wurtzite AlN (space group P63mc), vacancy–S complex (V(Al)–S(N)), in its lowest form at each charge | r2SCAN (remark: not checked against measurements) | relaxation volume for q = -2, E_F at the VBM: 11.8 Å^3 | Ω_rel for q = -2 with E_F at the conduction-band minimum: -1.7 Å^3 | linear strain dependence of the formation energy under in-plane biaxial tension on (001), defect charge -2, Fermi level pinned at the valence band edge: -477 meV/% | minimum ∂E_form/∂ε over orientations, uniaxial tension along [100] with lateral relaxation, charge state -2, Fermi level at E_v: -185 meV/% | formation energy change per unit tensile strain under [100] uniaxial stress, highest value over orientations, q = -2, E_F at the valence band maximum: -163 meV/%
rutile GeO2 (space group P42/mnm), interstitial Fe, in the lowest form on its migration path | HSE06 (remark: not checked against measurements) | relaxation volume for q = +2, E_F at the VBM: 13.8 Å^3 | Ω_rel for q = +2 with E_F at the conduction-band minimum: 30.8 Å^3
ordered Hf0.5Zr0.5O2 (space group Pc), Ti–La complex (Ti(Hf)–La(Hf)), an ordered alloy, in its lowest form at each charge | r2SCAN (remark: not checked against measurements) | relaxation volume for q = -1, E_F at the VBM: 11.7 Å^3 | Ω_rel for q = -1 with E_F at the conduction-band minimum: 9.6 Å^3 | linear strain dependence of the formation energy under in-plane biaxial tension on (001), defect charge -1, Fermi level pinned at the valence band edge: -203 meV/% | dE_f/dε (uniaxial stress ∥ [100], tensile ε > 0, q = -1, E_F = E_VBM): -57 meV/%
ferroelectric orthorhombic HfO2, Ta–Al complex (Ta(Hf)–Al(Hf)), in its lowest form at each charge | HSE06 (remark: not checked against measurements) | defect relaxation volume for q = 0: -6.2 Å^3 | dE_f/dε for biaxial strain in the (001) plane, tension positive, q = 0: 97 meV/% | strain derivative of the defect formation energy under uniaxial tension along [100], charge state 0: -18 meV/%